Simulation summary

[VASP (PBE)] P incorporated in Si(001) at ε = −2% under Br exposure with Δμ(Br) = 0 eV: critical Δμ for surface clearing = -0.896 eV, average of the surface stress = -0.193 N/m, distance to the nearest boundary in the phase diagram = 0.85 eV
[r²SCAN] Sn incorporated in Ge(001) at ε = −2.6% under Cl exposure with Δμ(Cl) = −0.2 eV: critical Δμ for surface clearing = -0.809 eV, average of the surface stress = 0.110 N/m, distance to the nearest boundary in the phase diagram = 0.57 eV, E_seg = -0.338 eV